* Zr$_{2}$FeCoNi$_{2}$GaAl (#25): SevenNet-0 (machine-learned potential) formation energy -0.51 eV/atom
* TaWSi$_{4}$ (#129): revTPSS (remark: doubtful: it includes the strain energy of another functional's geometry) formation energy -0.53 eV/atom